Calculated properties

| Formula | Symmetry | System | Theory | Remark | Effective activation energy at 300 °C of diffusion by the V vacancy, formation plus migration (in the basal plane) [eV] | Effective activation energy at 300 °C of diffusion by the Al antisite-vacancy pair, formation plus migration (in the basal plane) [eV] | Effective activation energy at 300 °C of diffusion by the V antisite-vacancy pair, formation plus migration (in the basal plane) [eV] | Effective activation energy at 300 °C of diffusion by the Al interstitial, formation plus migration (in the basal plane) [eV] |
|---|---|---|---|---|---|---|---|---|
| vanadium trialuminide | I4/mmm, No. 139 | Al-rich by 0.2 at.%, D0_22 phase | r2SCAN + dilute-defect thermodynamics | this method missed its lab check on diffusion in compounds; uses lower magnetic states in which it wasn't relaxed | 3.77 | 4.25 | 6.49 | 5.57 |